First-principles data

Hg4SnGeSe8 (C2); DFT-LDA (remark: doubtful: it includes the strain energy of another functional's geometry); energy of mixing ΔE_mix (reference states: Hg₂SnSe₄ and Hg₂GeSe₄, both in space group I4̄) 2.393 meV atom⁻¹